tetragonal Ag<sub>2</sub>HgGeS<sub>4</sub> [I-42m] (-1% (001) biaxial strain) was studied in hybrid DFT (HSE06), where its atomic volume equals 23.2 Å3/atom.